| compound | system | functional | remark | result |
|---|---|---|---|---|
| underdense amorphous InGaZnO$_{4}$ of density 5.24 g/cm³ | nearest metal to an H on metal at an O vacancy holding two H (charge 0) | r2SCAN ΔSCF | not checked against measurements; a learned potential made the glass; some sites include a lasting rearrangement of the glass | mean Ga 2p core-level binding-energy shift over 9 Ga sites (relative to the Ga mean in the defect-free film) 0.14 eV; lowest Ga 2p chemical shift from the mean gallium binding energy in the defect-free film (9 sites where the atom is gallium) -0.09 eV; highest gallium 2p binding-energy shift among the 9 sites occupied by gallium, with that element's mean in the defect-free film taken as zero 0.28 eV; 1σ of the Ga 2p CLS (N = 9 sites with Ga as that atom) 0.15 eV |
| a-HfO$_{2}$ on a-InGa$_{3}$Zn$_{2}$O$_{8}$ | Ga atom (bonded to 2 O at 1.83 to 1.85 Å and 2 N at 1.87 to 1.99 Å; bonded to the added N; 1.0 Å into the amorphous InGa3Zn2O8 from the interface) at an O vacancy with 2 N in place of 2 O beside it (charge 0; 0.2 Å into the amorphous InGa3Zn2O8 from the interface) in a stack | r2SCAN ΔSCF on HSE06 geometries | atoms' shifts narrowly missed their lab check; one small model of the interface; includes a wider rearrangement of the stack; atoms move off their sites | Ga 2p XPS peak shift toward higher binding energy from the average position inside the amorphous InGa$_{3}$Zn$_{2}$O$_{8}$ before the defect is introduced -1.10 eV |
| amorphous indium gallium oxide with an atomic In:Ga ratio of 1:5 | Ga atom (with a share of the trapped electrons; neighbours O at 1.88 and 1.92 Å; H at 1.84 Å; nearest metal In at 2.62 Å; 1.84 Å from the defect) at an O vacancy holding one H (charge -1; as H on metal; the missing O was bonded to 3 Ga; nearest metals Ga at 1.9 Å, Ga at 2.1 Å, Ga at 2.2 Å, Ga at 3.2 Å and Ga at 3.3 Å) | HSE06 ΔSCF on r2SCAN geometries | not checked against measurements; a learned potential made the glass; metals trap two of the electrons, and in HSE06 such forms are almost never as stable as charge +1; without the cell's charged background, about 0.2 eV higher per unit of positive charge | Ga 2p BE shift vs. mean Ga BE of the defect-free film -0.64 eV |
| amorphous In-Ga oxide (In:Ga = 1:2) | Ga atom (neighbours O at 1.82, 1.95, 2.05 and 2.18 Å; H at 1.54 Å; nearest metal Ga at 2.74 Å; 1.54 Å from the defect) at an O vacancy holding one H (charge -1; as H on metal; the missing O was bonded to 1 In and 2 Ga; nearest metals Ga at 1.5 Å, In at 1.6 Å, Ga at 2.3 Å, Ga at 3.3 Å and In at 3.4 Å) | r2SCAN ΔSCF | not checked against measurements; a learned potential made the glass; metals trap two of the electrons, and in HSE06 such forms are almost never as stable as charge +1; without the cell's charged background, about 0.2 eV higher per unit of positive charge | Ga 2p BE shift vs. mean Ga BE of the defect-free film 0.09 eV |
| In-Ga-Zn oxide (amorphous, 2:1:2 metal atomic ratio) | Ga atom (neighbours O at 1.86, 1.88, 1.90, 1.98 and 2.33 Å; nearest metal Zn at 2.85 Å), defect-free, melt-quenched sample 5 | HSE06 ΔSCF on r2SCAN geometries | not checked against measurements; a learned potential made the glass | Ga 2p BE shift vs. mean Ga BE of the defect-free film -0.15 eV |
| beta-gallium oxide | Ga-site Pt (Pt$_{\mathrm{Ga}}$), charge +1, on the Ga site with 6 O at 1.94 to 2.07 Å, atom: Ga with 6 O at 1.91 to 2.13 Å, 3.1 Å from the defect | r2SCAN ΔSCF | such values missed their lab check, which had only other elements | Ga 2p core-level shift relative to the same site in the perfect crystal 0.42 eV; Ga 2p binding energy minus its site-averaged value in the defect-free lattice 0.37 eV; Ga 2p initial-state CLS vs. the equivalent site in defect-free bulk 0.46 eV; final-state term of the Ga 2p CLS (referenced to the equivalent site in the defect-free bulk) -0.04 eV |
| amorphous In-Ga oxide (In:Ga = 3:1) | Ga atom (neighbours O at 1.80, 1.84, 1.84 and 1.94 Å; nearest metal Ga at 3.29 Å; 2.43 Å from the defect) at interstitial H (charge +1; as a hydroxyl; nearest metals Ga at 2.4 Å, In at 2.6 Å, In at 2.7 Å, In at 3.4 Å and In at 3.6 Å) | HSE06 ΔSCF on r2SCAN geometries | not checked against measurements; a learned potential made the glass; without the cell's charged background, about 0.2 eV higher per unit of positive charge | Ga 2p BE shift vs. mean Ga BE of the defect-free film 0.75 eV |
| Al$_{0.25}$Ga$_{0.75}$N grown pseudomorphically on GaN(0001) | Ga atom (bonded to 3 N at 1.94 Å; 2.0 Å from the defect's centre; 1.0 Å into the Al0.25Ga0.75N from the interface at the N face (000-1) of GaN) at an N vacancy (charge +1; 1.6 Å into the Al0.25Ga0.75N from the interface at the N face (000-1) of GaN) in a stack | r2SCAN ΔSCF on HSE06 geometries | atoms' shifts narrowly missed their lab check; one small model of the interface; the alloy is an ordered stand-in | change in the same atom's Ga 2p binding energy on introducing the defect 0.49 eV |
| amorphous Ga-Zn oxide (Ga:Zn = 2:1) | Ga atom (with a share of the trapped electrons; neighbours O at 1.91, 1.96 and 1.99 Å; nearest metal Zn at 2.46 Å; 1.59 Å from the defect) at an O vacancy (charge 0; the missing O was bonded to 2 Ga and 1 Zn; nearest metals Ga at 1.6 Å, Zn at 1.8 Å, Ga at 2.3 Å, Ga at 2.5 Å and Zn at 3.4 Å) | HSE06 ΔSCF on r2SCAN geometries | not checked against measurements; a learned potential made the glass | Ga 2p BE shift vs. mean Ga BE of the defect-free film -0.72 eV |
| amorphous Ga-Zn oxide (Ga:Zn = 5:1) | Ga atom (neighbours O at 1.87, 1.88, 1.89 and 2.09 Å; H at 1.63 Å; nearest metal Ga at 2.65 Å; 1.63 Å from the defect) at an O vacancy holding one H (charge -1; as H on metal; the missing O was bonded to 2 Ga and 2 Zn; nearest metals Zn at 1.6 Å, Ga at 1.8 Å, Ga at 2.1 Å, Zn at 2.2 Å and Ga at 3.2 Å) | HSE06 ΔSCF on r2SCAN geometries | not checked against measurements; a learned potential made the glass; metals trap two of the electrons; without the cell's charged background, about 0.2 eV higher per unit of positive charge | Ga 2p BE shift vs. mean Ga BE of the defect-free film -0.37 eV |
| wurtzite gallium nitride | O–Be complex (O$_{\mathrm{N}}$–Be$_{\mathrm{Ga}}$), charge 0, atom: Ga with 3 N at 1.92 to 1.94 Å and 1 O at 1.95 Å, 2.0 Å from the defect | HSE06 ΔSCF on r2SCAN geometries | such values missed their lab check, which had only other elements | Ga 2p binding energy shift with respect to the pristine bulk 0.38 eV |
| In-Ga-Zn oxide (amorphous, 2:3:1 metal atomic ratio) | Ga atom (with a share of the trapped electrons; neighbours O at 1.86, 1.90 and 1.91 Å; nearest metal In at 2.61 Å; 1.95 Å from the defect) at an O vacancy with one H 4.2 Å away (charge -1; as H on metal; the missing O was bonded to 2 In and 2 Ga; the metals nearest to the vacant site are In at 1.6 Å, Zn at 1.8 Å, Ga at 1.9 Å, Ga at 3.1 Å and Ga at 3.6 Å) | HSE06 ΔSCF on r2SCAN geometries | not checked against measurements; a learned potential made the glass; it may ionize in a larger cell; metals trap two of the electrons, and in HSE06 such forms are almost never as stable as charge +1; without the cell's charged background, about 0.2 eV higher per unit of positive charge | Ga 2p BE shift vs. mean Ga BE of the defect-free film -0.75 eV |
| In-Ga-Zn oxide (amorphous, 2:1:1 metal atomic ratio) | Ga atom (with a share of the trapped electrons; neighbours O at 1.86, 1.91 and 1.91 Å; nearest metal Ga at 2.41 Å; 1.0 Å from the defect) at an O vacancy with one H 2.2 Å away (charge -1; as H on metal; the missing O was bonded to 1 In and 2 Ga; the metals nearest to the vacant site are Ga at 1.0 Å, Ga at 1.8 Å, In at 2.7 Å, In at 3.0 Å and Zn at 3.4 Å) | HSE06 ΔSCF on r2SCAN geometries | not checked against measurements; a learned potential made the glass; metals trap two of the electrons, and in HSE06 such forms are almost never as stable as charge +1; without the cell's charged background, about 0.2 eV higher per unit of positive charge | Ga 2p BE shift vs. mean Ga BE of the defect-free film -0.55 eV |
| amorphous indium gallium oxide with an atomic In:Ga ratio of 1:1 | Ga atom (with a share of the trapped electrons; neighbours O at 1.86, 1.89 and 1.95 Å; nearest metal In at 2.95 Å; 1.62 Å from the defect) at an O vacancy (charge 0; the missing O was bonded to 2 In and 1 Ga; nearest metals Ga at 1.6 Å, In at 2.0 Å, In at 2.3 Å, In at 3.6 Å and In at 3.7 Å) | HSE06 ΔSCF on r2SCAN geometries | not checked against measurements; a learned potential made the glass | Ga 2p BE shift vs. mean Ga BE of the defect-free film -0.43 eV |
| amorphous Ga-Zn oxide (Ga:Zn = 1:2) | Ga atom (with a share of the trapped electrons; neighbours O at 1.86, 1.87 and 1.89 Å; nearest metal Ga at 2.62 Å; 1.69 Å from the defect) at an O vacancy (charge 0; the missing O was bonded to 3 Ga and 1 Zn; nearest metals Ga at 1.6 Å, Ga at 1.7 Å, Ga at 2.1 Å, Zn at 2.4 Å and Ga at 3.1 Å) | LAK ΔSCF on r2SCAN geometries | not checked against measurements; a learned potential made the glass | Ga 2p BE shift vs. mean Ga BE of the defect-free film -0.27 eV |
| In-Ga-Zn oxide (amorphous, 10:1:1 metal atomic ratio) | Ga atom (neighbours O at 1.87, 1.91 and 1.93 Å; H at 1.55 Å; nearest metal In at 3.04 Å; 1.55 Å from the defect) at an O vacancy holding one H (charge -1; as H on metal; the missing O was bonded to 2 In and 1 Ga; nearest metals In at 1.6 Å, In at 2.1 Å, Ga at 2.4 Å, Zn at 3.6 Å and In at 3.9 Å) | LAK ΔSCF on r2SCAN geometries | not checked against measurements; a learned potential made the glass; it may ionize in a larger cell; metals trap two of the electrons, and in HSE06 such forms are almost never as stable as charge +1; without the cell's charged background, about 0.2 eV higher per unit of positive charge | Ga 2p BE shift vs. mean Ga BE of the defect-free film 0.32 eV |
| zinc-blende gallium arsenide | vacancy–N complex (Vac$_{\mathrm{As}}$–N$_{\mathrm{As}}$), charge +3, atom: Ga with 1 N at 1.97 Å and 2 As at 2.45 Å, 2.0 Å from the defect | r2SCAN ΔSCF | such values missed their lab check, which had only other elements; one k-point can split like atoms by about 0.3 eV; less sure, as charge may have moved towards the hole | Ga 2p binding energy shift with respect to the pristine bulk 1.49 eV; final-state relaxation contribution to the Ga 2p BE shift from the perfect-lattice value 0.11 eV |
| amorphous SiO2 on amorphous InGaZnO4 | Ga atom (bonded to 4 O at 1.81 to 1.95 Å; 3.4 Å from the defect's centre; 3.6 Å into the amorphous InGaZnO4 from the interface) at an O vacancy with 2 N in place of 2 O beside it (charge 0; 1.0 Å into the amorphous InGaZnO4 from the interface) in a stack | PBEsol ΔSCF on HSE06 geometries | atoms' shifts narrowly missed their lab check; one small model of the interface; includes a wider rearrangement of the stack | Ga 2p XPS peak shift toward higher binding energy from the average position inside the amorphous InGaZnO$_{4}$ before the defect is introduced -0.03 eV; Ga 2p core-level shift in the initial-state approximation, relative to the average for atoms inside the amorphous InGaZnO$_{4}$ in the absence of the defect -0.04 eV; core-hole screening part of the gallium 2p XPS peak shift from the mean position inside the defect-free amorphous InGaZnO$_{4}$ layer 0.01 eV |
| cubic gallium phosphide | Ga-site Zn (Zn$_{\mathrm{Ga}}$), charge -1, atom: Ga with 4 P at 2.34 to 2.37 Å, 3.8 Å from the defect | r2SCAN ΔSCF | such values missed their lab check, which had only other elements; one k-point can split like atoms by about 0.3 eV | Ga 2p binding energy shift with respect to the pristine bulk -0.34 eV; initial-state Ga 2p binding-energy shift with respect to the pristine crystal -0.34 eV; final-state relaxation contribution to the Ga 2p BE shift from the perfect-lattice value 0.00 eV |
| overlayer of Al$_{2}$O$_{3}$ on (001)-oriented GaAs terminated by gallium atoms | Ga atom (bonded to 1 O at 1.86 Å, 1 Cl at 2.22 Å and 2 As at 2.41 to 2.42 Å; bonded to the added Cl; 0.8 Å into the GaAs from the interface) at a Ga dangling bond (backed by two As and one O) with added Cl (charge 0; 0.2 Å into the GaAs from the interface) in a stack | PBEsol ΔSCF on HSE06 geometries | atoms' shifts narrowly missed their lab check; one small model of the interface | change in the same atom's Ga 2p binding energy on introducing the defect 0.40 eV; initial-state contribution to the Ga 2p core-level shift relative to the same atom without the defect 0.35 eV; final-state relaxation contribution to the Ga 2p BE shift vs. the same atom with no defect 0.05 eV |
| SiO$_{2}$/GaN (polar faces) | Ga atom (bonded to 3 N at 1.96 to 2.00 Å; 0.0 Å from the defect's centre; 0.7 Å into the GaN from the interface at the Ga face (0001) of GaN) at a Ga dangling bond (backed by three N) (charge 0; spin moment 1 μB; 0.7 Å into the GaN from the interface at the Ga face (0001) of GaN) in a stack | PBEsol ΔSCF on HSE06 geometries | atoms' shifts narrowly missed their lab check; one small model of the interface; the mean of any spin-split line | Ga 2p CLS vs. the mean BE in the defect-free GaN interior -0.43 eV |
| In-Ga-Zn oxide (amorphous, 1:2:1 metal atomic ratio) | Ga atom (neighbours O at 1.90, 1.91, 1.94 and 2.12 Å; H at 1.58 Å; nearest metal Zn at 2.90 Å; 1.58 Å from the defect) at an O vacancy with one H 3.5 Å away (charge -1; as H on metal; the missing O was bonded to 1 In and 2 Ga; the metals nearest to the vacant site are In at 1.5 Å, Ga at 1.7 Å, In at 2.6 Å, Ga at 2.9 Å and Ga at 3.2 Å) | LAK ΔSCF on r2SCAN geometries | not checked against measurements; a learned potential made the glass; metals trap two of the electrons, and in HSE06 such forms are almost never as stable as charge +1; without the cell's charged background, about 0.2 eV higher per unit of positive charge | Ga 2p BE shift vs. mean Ga BE of the defect-free film -0.76 eV |